free-standing Al2O3(001) (θ parent phase, C2/m, thickness of 6 cation layers), indexing cell 11.8 × 2.9 × 5.6 Å, surface cell 2×1, HF coverage per face: 2 per 34 Å² by r2SCAN+rVV10 (remark: not checked against measurements) → mean bond length of OH bound to 2 cations (at the surface) 1.84 Å, mean Bader charge of OH bound to 2 cations (at the surface) -0.83 e
aqueous HO2⁻ etch step that breaks the Al-N bond of the AlN model cluster Al(OH)2(H2O)-NHAl(OH)2(H2O) but not the etchant's O-O bond, 3 additional explicit water molecules, 1 M etchant, pathway in which the metal first binds the incoming group by ωB97M-V/SMD//B3LYP-D4 (remark: this method missed its lab check; the metal has fewer neighbors than in many solids, so may react far more easily than its film; the metal may hold too few waters; ωB97M-V's barriers on metals are below measured ones; forms with a further bridge, which can be much lower, were left out) → gas-phase electronic part of the Gibbs energy barrier at 25 °C 59.3 kJ/mol, continuum solvation part of the Gibbs energy barrier at 25 °C 9.2 kJ/mol, zero-point part of the Gibbs energy barrier at 25 °C -6.4 kJ/mol, thermal enthalpy part of the Gibbs energy barrier at 25 °C -1.8 kJ/mol, entropic (-TΔS) part of the Gibbs energy barrier at 25 °C 5.0 kJ/mol
CH2NH2 adsorbed on Co(0001) by RPBE//rev-vdW-DF2 (remark: the same calculation in rev-vdW-DF2 missed its lab check) → formation energy (against CH4(g), NH3(g) and H2(g)) 1.62 eV
α-quartz SiO2, point defect Si_i, total magnetization (μB): 0 for q = +2, 1 for q = +1, metastable minimum for q = +2 by DD-r2SCAN → mass-weighted displacement ΔQ between the charge states (+2/+1) 8.50 amu^½ Å, largest displacement of an atom between the charge states (+2/+1) 0.81 Å
amorphous In-Ga-Zn oxide (In:Ga:Zn = 2:1:1), Zn atom (bonded to 4 O; 3.60 Å from the defect) at an O vacancy holding one H (charge +1; as H on metal; the missing O was bonded to 3 In and 1 Zn; nearest metals Zn at 1.9 Å, In at 2.2 Å, In at 2.4 Å, In at 2.6 Å and In at 3.5 Å) by DFT-r2SCAN (remark: such values missed their lab check; a learned potential made the glass) → quadrupole coupling C_Q of ⁶⁷Zn 24.0 MHz, field-gradient asymmetry η 0.76
H-covered Ge(110) with one adatom bound to each topmost Ge, etch step (*Ge)(*GeH)2GeH + H2O(g) → (*GeH)2GeH(OH) + *GeH (H2O breaking the Ge-Ge back bond), simulation box with 1.36 nm² in-plane area by rev-vdW-DF2//r2SCAN+rVV10 (remark: not checked against measurements) → adsorption energy before reaction (negative if bound) -0.13 eV, reaction energy (from the separated reactants to the product) 0.56 eV
HfO2 (P21/c), (100) surface, baddeleyite structure, axes a < b < c, β = 100°, 20.2 Å slab, relaxed in the 1×1 cell, cut between atomic planes 0.72 Å apart, with O outermost on both sides by DFT-r2SCAN (remark: may be a surface state) → depth of the highest filled level below the vacuum level 7.54 eV
ZnInGaO4 (R3m, no. 160), point defect Co_Zn, optimal growth conditions for doping, Co at 0 eV and Zn at -0.85 eV on a chemical-potential scale where the pure elements are 0 by r2SCAN with HSE06 band edges (remark: not converged with the cell's size; the defect may not keep this charge in a larger cell; an unsure finite-size correction; not checked against measurements) → formation energy with Fermi level at valence band top (charge +3) -2.42 eV
gas-phase reaction Ru(CH3)Cp(CO)2 → Ru(CH3)(CO)2 + Cp by rev-vdW-DF2//PBE0-D3(BJ) (remark: not checked against measurements) → reaction enthalpy at 298 K 420.2 kJ/mol
missing O atom near the interface of amorphous Al2O3 with amorphous InGaZnO4, 0.4 Å into the amorphous Al2O3 from interface 2, total charge 0, reaction: the O vacancy + H2 → 2 H on its cations by DFT-r2SCAN (remark: one path at one site in one model; the H2 is bound to the site; the start is hardly a minimum; not checked against measurements) → energy of the initial state relative to the neutral site alone and H2 in the gas 1.31 eV
zinc-blende GaAs (F-43m, no. 216), point defect O_i by DFT-r2SCAN → distance from the O atom to its nearest neighbour, As (charge 0) 1.79 Å, distance from the O atom to its nearest neighbour, Ga (charge -2) 2.06 Å
gaseous Sn(CH2tBu)Cl3, name: trichloro(neopentyl)tin by binary-encounter-Bethe (BEB) theory on Hartree-Fock orbitals with an ωB97M-V threshold (remark: not checked against measurements) → total electron-impact ionization cross section at 100 eV 23.8 Å², total electron-impact ionization cross section at 200 eV 18.6 Å², total electron-impact ionization cross section at 500 eV 10.7 Å², total electron-impact ionization cross section at 1000 eV 6.47 Å²